With DD-r2SCAN, we obtain for a Hg substitutional on Ga (HgGa) in indium gallium zinc oxide (P2/m, #10) (with its cations ordered, in its lowest form at each charge) (remark: the supercell may bias an open shell's anisotropy; not checked against measurements) a rate of change of formation energy with (001) in-plane biaxial tensile strain at charge 0 of -148 meV/% and a strain derivative of the defect formation energy under uniaxial tension along [100], charge state 0 of -36 meV/%.
With HSE06, we obtain for an oxygen divacancy (VO–VO) in cubic yttrium(III) oxide (Ia-3, #206) (in its lowest form at each charge) (remark: the supercell may bias an open shell's anisotropy; not checked against measurements) a min. slope of formation energy vs. (001) biaxial tensile strain across orientational variants of the defect, q = +1, EF = VBM of -31 meV/%, a maximum dE_f/dε over defect orientations for biaxial tensile strain in the (001) plane, q = +1, EF at the VBM of 5 meV/%, a lowest slope of formation energy vs. tensile strain among defect orientations, uniaxial stress along [110], charge +1, Fermi level at the valence band maximum of -20 meV/% and a strain coefficient of the formation energy (tension positive) for uniaxial loading along [110] with free lateral relaxation, most positive over orientations, charge +1, Fermi level at EV of 23 meV/%.
With DD-r2SCAN, we obtain for a complex of a B substitutional on Si and a Cu interstitial (B_Si–Cu_i) in alpha-quartz silicon(IV) oxide (P3221, #154) (in its lowest form at each charge) (remark: the supercell may bias an open shell's anisotropy; not checked against measurements) a gradient of formation energy against tensile biaxial strain, (001) plane, charge +1, p-type limit (EF at VBM) of 16 meV/%, a lowest slope of formation energy vs. tensile strain among defect orientations, uniaxial stress along [100], charge +1, Fermi level at the valence band maximum of -17 meV/% and a strain coefficient of the formation energy (tension positive) for uniaxial loading along [100] with free lateral relaxation, most positive over orientations, charge +1, Fermi level at EV of 28 meV/%.
Calculations on In on Sn's site next to interstitial H in rutile SnO2 (P42/mnm) (in its lowest form at each charge) with DD-r2SCAN (remark: the supercell may bias an open shell's anisotropy; not checked against measurements) yield a gradient of formation energy against tensile biaxial strain, (001) plane, charge +1, p-type limit (EF at VBM) of -123 meV/%, a lowest slope of formation energy vs. tensile strain among defect orientations, uniaxial stress along [100], charge +1, Fermi level at the valence band maximum of -51 meV/% and a strain coefficient of the formation energy (tension positive) for uniaxial loading along [100] with free lateral relaxation, most positive over orientations, charge +1, Fermi level at EV of 2 meV/%.
With HSE06, we obtain for C on Si's site in β-Si3N4 (P63/m) (in its lowest form at each charge) (remark: the supercell may bias an open shell's anisotropy; not checked against measurements) a gradient of formation energy against tensile biaxial strain, (001) plane, charge +1, p-type limit (EF at VBM) of -67 meV/%, a lowest slope of formation energy vs. tensile strain among defect orientations, uniaxial stress along [100], charge +1, Fermi level at the valence band maximum of -72 meV/% and a strain coefficient of the formation energy (tension positive) for uniaxial loading along [100] with free lateral relaxation, most positive over orientations, charge +1, Fermi level at EV of 73 meV/%.
Calculations on a Mn substitutional on Hf (MnHf) in ordered Hf0.5Zr0.5O2 (Pc, #7) (an ordered alloy, in its lowest form at each charge) with HSE06 (remark: the supercell may bias an open shell's anisotropy; not checked against measurements) yield a gradient of formation energy against tensile biaxial strain, (001) plane, charge -1, p-type limit (EF at VBM) of 79 meV/% and a linear coefficient of E_f(ε) for uniaxial stress in the [100] direction, ε > 0 in tension, charge state -1, εF at the VBM of 27 meV/%.
With HSE06, we obtain for a Zn substitutional on Ge (ZnGe) in rutile germanium oxide (in its lowest form at each charge) (remark: the supercell may bias an open shell's anisotropy; not checked against measurements) a rate of change of formation energy with (001) in-plane biaxial tensile strain at charge 0 of -166 meV/% and a strain derivative of the defect formation energy under uniaxial tension along [100], charge state 0 of -46 meV/%.
With r2SCAN, we obtain for a complex of a C substitutional on O and a Si substitutional on Ga (CO–SiGa) in monoclinic gallia (in its lowest form at each charge) (remark: the supercell may bias an open shell's anisotropy; not checked against measurements) a rate of change of formation energy with (001) in-plane biaxial tensile strain at charge 0 of -67 meV/% and a strain derivative of the defect formation energy under uniaxial tension along [100], charge state 0 of -9 meV/%.
Calculations on a complex of a F substitutional on O and a missing Al atom (FO–VAl) in theta-aluminium oxide (in its lowest form at each charge) with DD-r2SCAN (remark: the supercell may bias an open shell's anisotropy; not checked against measurements) yield a gradient of formation energy against tensile biaxial strain, (001) plane, charge -1, p-type limit (EF at VBM) of 199 meV/% and a linear coefficient of E_f(ε) for uniaxial stress in the [100] direction, ε > 0 in tension, charge state -1, εF at the VBM of 7 meV/%.
With HSE06, we obtain for a vanadium substitutional on Ti in anatase (titanium(IV) oxide) (in its lowest form at each charge) (remark: the supercell may bias an open shell's anisotropy; not checked against measurements) a gradient of formation energy against tensile biaxial strain, (001) plane, charge -1, p-type limit (EF at VBM) of -97 meV/%, a lowest slope of formation energy vs. tensile strain among defect orientations, uniaxial stress along [100], charge -1, Fermi level at the valence band maximum of -58 meV/% and a strain coefficient of the formation energy (tension positive) for uniaxial loading along [100] with free lateral relaxation, most positive over orientations, charge -1, Fermi level at EV of -18 meV/%.
With HSEsol, we obtain for Zn on Si's site in Si2N2O (Cmc21) (in its lowest form at each charge) (remark: the supercell may bias an open shell's anisotropy; not checked against measurements) a rate of change of formation energy with (001) in-plane biaxial tensile strain at charge 0 of -113 meV/% and a strain derivative of the defect formation energy under uniaxial tension along [100], charge state 0 of -74 meV/%.
Calculations on a complex of a Ge substitutional on Zr and a missing O atom (GeZr–VO) in m-zirconium oxide (in its lowest form at each charge) with HSE06 (remark: the supercell may bias an open shell's anisotropy; not checked against measurements) yield a gradient of formation energy against tensile biaxial strain, (001) plane, charge -1, p-type limit (EF at VBM) of -75 meV/% and a linear coefficient of E_f(ε) for uniaxial stress in the [100] direction, ε > 0 in tension, charge state -1, εF at the VBM of -67 meV/%.